With rev-vdW-DF2, we obtain for Os(CO)4Cl2 as a crystalline solid (crystal of discrete molecules packed in C2/c, 2 f.u. in the primitive cell) a mean bond length ⟨d(Os–Cl)⟩ of 2.442 Å, a mean bond length ⟨d(Os–C)⟩ of 1.952 Å, a shortest nonbonded O...O distance between molecules of 2.79 Å, a shortest non-bonded O...C distance between molecules of 3.07 Å, a shortest non-bonded Cl...C distance between molecules of 3.51 Å and a shortest non-bonded Os...Cl distance between molecules of 4.33 Å.